First-principles data

Formula; Space group; System; Theory; Result
InGa2P2As; P3m1; at a pressure of 6 GPa; DFT (r2SCAN); volume 21 Å³/atom
CaTaO3; Pm-3m; +0.75% axial strain in the [110] direction; DFT (PBE); DOS within ~0.2 eV of EF 0.227 states/eV per atom